DFT results

r²SCAN+rVV10 run on Tl2Ag2USe4 (space group No. 12) finished: U atomic magnetic moment μ(U) = 2.04 μB
DFT (r2SCAN) run on FePd2Zn (space group No. 123) finished: Fe atomic magnetic moment μ(Fe) = 3.34 μB, Pd atomic magnetic moment μ(Pd) = 0.19 μB